DFT results

r2SCAN on PBEsol geometries predicts that Co randomly substituted for Ru in ruthenium (Ru) [P6_3/mmc, no. 194] (3.1 per 100 lattice sites, begun with parallel moments) (remark: this functional tends to overestimate metals' moments) has a mean size of an atom's magnetic moment of 0.06 μB and a largest size of an atom's magnetic moment of 1.59 μB.
DFT (LDA) predicts that polar orthorhombic (Pca21) Hf0.5Zr0.5O2 with Al on 6.25% of the cation sites and F on 3.12% of the anion sites (stress-free, one quasi-random Hf15Zr15Al2O62F2 cell, uniform polarization reversal through the tetragonal structure) (remark: the same calculation in r2SCAN+rVV10 missed its lab check; the tetragonal structure is distorted; real films switch at far lower fields) has an intrinsic coercive field from the path's steepest slope (forward) of 11.7 MV/cm and an intrinsic coercive field from the path's steepest slope (backward) of 11.5 MV/cm.